CoAgCu6 (P4/mmm), neutral Co-on-Ag antisite, 32-atom cell, from the pure elements | PET-OMat-S (machine-learned potential) | ΔEf: 0.5 eV
CaCu6Sb4 (P3), neutral Ca-on-Sb antisite (9-fold site), 33-atom cell, from the pure elements | r²SCAN+SOC (remark: doubtful: it includes the strain energy of another functional's geometry) | ΔEf: -1.5 eV
SrLaAgS2Te (Cmcm), neutral S_Ag center, 36-atom host supercell, chemical potentials taken from the elemental phases | DFT (PBEsol) | ΔEf: 1.4 eV
InGa3N2As2 (P3m1), neutral V_In center, 32-atom host supercell, chemical potentials taken from the elemental phases | DFT (r2SCAN) (remark: doubtful) | ΔEf: -0.9 eV
La5Pb3Se (P63/mcm), neutral V_Pb center, 36-atom host supercell, chemical potentials taken from the elemental phases | r²SCAN+SOC (remark: doubtful: it includes the strain energy of another functional's geometry) | ΔEf: 3.4 eV
TaW2Mo4 (I4mm), neutral V_W center (8-fold site), 35-atom host supercell, chemical potentials taken from the elemental phases | r²SCAN+SOC | ΔEf: 4.0 eV
Sr3Ti2AlO9 (P-3m1), neutral V_O center (next to 2 Ti), 45-atom host supercell, chemical potentials taken from the elemental phases | SevenNet-0 (machine-learned potential) | ΔEf: -0.5 eV
HfSnS2Te2 (P3m1), neutral S vacancy (next to 3 Hf), 24-atom cell, from the pure elements | rVV10 | ΔEf: 4.4 eV
BaAu2GaSi (P4/nmm), neutral Ba vacancy, 30-atom cell, from the pure elements | hybrid DFT (HSE06) (remark: doubtful: it includes the strain energy of another functional's geometry) | ΔEf: 3.6 eV
Na2ScCrSe4 (P2/m), neutral V_Na center (site 1 of 2), 32-atom host supercell, chemical potentials taken from the elemental phases | DFT (PBEsol) | ΔEf: 2.1 eV
ordered HfS1.6Se0.4, neutral V_Se center in a sheet, 30-atom host supercell, chemical potentials taken from the elemental phases | DFT (LDA) (remark: doubtful: it includes the strain energy of another functional's geometry) | ΔEf: 3.4 eV
MgZnIn4O8 (R3m), neutral V_O center (next to 3 In and 1 Zn), 28-atom host supercell, chemical potentials taken from the elemental phases | DFT (PBEsol) | ΔEf: 4.0 eV
IrPtGe (F-43m), neutral Pt interstitial, 24-atom cell, from the pure elements | hybrid DFT (HSE06) (remark: doubtful: it includes the strain energy of another functional's geometry) | ΔEf: 1.9 eV
Ta2MoSi2C5 (P3m1), neutral C_Mo center, 40-atom host supercell, chemical potentials taken from the elemental phases | hybrid DFT (HSE06) (remark: doubtful: it includes the strain energy of another functional's geometry) | ΔEf: 2.3 eV
Hf2PtS4Se2 (P3m1), neutral Pt_Hf center (next to 6 S), 36-atom host supercell, chemical potentials taken from the elemental phases | vdW-DF2 (remark: doubtful: it includes the strain energy of another functional's geometry) | ΔEf: 4.7 eV
BaBe2ZnB2O6F2 (P-3), neutral V_F center, 42-atom host supercell, chemical potentials taken from the elemental phases | hybrid DFT (HSE06) (remark: doubtful: it includes the strain energy of another functional's geometry) | ΔEf: 6.7 eV
In5N2PAs2 (Cm), neutral Cu_i center, 30-atom host supercell, chemical potentials taken from the elemental phases | PET-OMat-S (machine-learned potential) | ΔEf: 0.4 eV
Hg6SeTe5 (P2), neutral V_Te center (site 1 of 3), 24-atom host supercell, chemical potentials taken from the elemental phases | DFT (PBEsol) | ΔEf: 1.0 eV
YRh3Sn2 (P6mm), neutral V_Sn center, 36-atom host supercell, chemical potentials taken from the elemental phases | DFT (r2SCAN) | ΔEf: 3.3 eV
BaSrPBr (R3m), neutral V_Sr center, 28-atom host supercell, chemical potentials taken from the elemental phases | MS0 (remark: doubtful: it includes the strain energy of another functional's geometry) | ΔEf: 4.4 eV
Ca2Ru3CoGe4 (P-4m2), neutral Co-on-Ru antisite (site 2 of 3), 30-atom cell, from the pure elements | DFT (r2SCAN) | ΔEf: 0.3 eV
FeB-type YCu (Pnma), neutral V_Cu center, 32-atom supercell, Cu-rich conditions | DFT (r2SCAN) | ΔEf: 1.0 eV
HfTa2Nb5N8 (P1), neutral V_N center (site 2 of 8), 32-atom host supercell, chemical potentials taken from the elemental phases | hybrid DFT (HSE06) (remark: doubtful: it includes the strain energy of another functional's geometry) | ΔEf: 2.8 eV
BaPt2Ga2 (I4/mmm), neutral Ba_i center, 25-atom host supercell, chemical potentials taken from the elemental phases | DFT (PBEsol) (remark: doubtful: the cell, or its vacuum, may be too small for this result) | ΔEf: 2.1 eV
LiO (P-6m2), neutral V_Li center (site 2 of 2), 48-atom supercell, O-rich conditions | optB86b-vdW (remark: doubtful: it includes the strain energy of another functional's geometry) | ΔEf: 0.3 eV
Pt5S5Se4Te (P3m1), neutral Pt-on-Se antisite (site 3 of 4), 45-atom cell, from the pure elements | rVV10 | ΔEf: 0.8 eV
HfRhPtZn (I-4m2), neutral Pt_Zn center, 32-atom host supercell, chemical potentials taken from the elemental phases | hybrid DFT (HSE06) (remark: doubtful: it includes the strain energy of another functional's geometry) | ΔEf: -0.2 eV
CsRb2YI6 (R3), neutral Cs_Rb center (site 2 of 2), 30-atom host supercell, chemical potentials taken from the elemental phases | MACE-MPA-0 (machine-learned potential) | ΔEf: -0.2 eV
Ti2Hf3C3N2 (R3m), neutral H_i center, 40-atom host supercell, chemical potentials taken from the elemental phases | DFT (PBEsol) | ΔEf: 1.2 eV
MgZrGa2 (P4/mmm), neutral V_Ga center, 32-atom host supercell, chemical potentials taken from the elemental phases | MACE-MPA-0 (machine-learned potential) | ΔEf: 1.7 eV
RuCu3Al6 (P3m1), neutral Cu_i center, 40-atom host supercell, chemical potentials taken from the elemental phases | OFR2 (remark: doubtful: it includes the strain energy of another functional's geometry) | ΔEf: -0.3 eV
Ga2Al2AsSb3 (P3m1), neutral Ga_Al center (site 2 of 2), 32-atom host supercell, chemical potentials taken from the elemental phases | optPBE-vdW (remark: doubtful: it includes the strain energy of another functional's geometry) | ΔEf: 0.2 eV